{"formula": "SrCa3S4", "sg": "Cmmm", "xc": "MACE-MPA-0 (machine-learned potential)", "bulk modulus [GPa]": 55}
{"formula": "InAl4SbAs4", "sg": "R3m", "case": "+1% biaxial strain in the (11-20) plane, other dimensions held", "xc": "HSE", "computed bandgap [eV]": 1.2}
{"formula": "Pd2Cl5F3", "sg": "Cm", "case": "-3.6% biaxial strain in the (001) plane", "xc": "WC", "volume [Å³/atom]": 18}
{"formula": "Ti3Ag", "sg": "Pm-3n", "xc": "LAK", "formation energy from the elements [eV/atom]": 0.2}
{"formula": "MgLaPd2Al", "sg": "I-4m2", "xc": "PET-OMat-S (machine-learned potential)", "frequency of the lowest Γ-point optical mode (negative values denote imaginary frequencies) [cm⁻¹]": 76.03}
{"formula": "orthorhombic perovskite KNbO3", "case": "+2.25% shear strain between [001] and [100]", "xc": "r²SCAN", "⟨d_NN⟩ [Å]": 2.060, "smallest first-neighbour distance of niobium [Å]": 1.874, "maximum distance from Nb to its first-shell neighbors [Å]": 2.186}
{"formula": "Hf2N2Se", "sg": "P-3m1", "xc": "r²SCAN", "frequency of the lowest Γ-point optical mode (negative values denote imaginary frequencies) [cm⁻¹]": 113.9, "one-third of the trace of the high-frequency dielectric tensor": 8.659, "n_avg (long-wavelength limit, mean over directions)": 2.943, "birefringence (n_e − n_o)": 0.109}
{"formula": "CsRbAlGaS4", "sg": "C2", "xc": "GGA-PBEsol", "bulk modulus [GPa]": 16}